Crystal  System  Theory  Hirshfeld charge on each GeH2 group [e]
gaseous Ge2H4  name: digermene  ωB97X-D3(BJ)  0.00